{"formula": "ZB AsGa", "case": "point defect Au_Ga, charge +1, spin 3/2, about C3v symmetry, nucleus: As with 4 Ga at 2.45 to 2.46 Å, 6.21 Å from the atom with the most spin, mean of 3 alike", "xc": "DD-PBE0 on HSE06 geometries", "remark": "the ground state is unsure; rough, as it's sensitive to the k-mesh", "CQ(⁷⁵As) [MHz]": 17.2}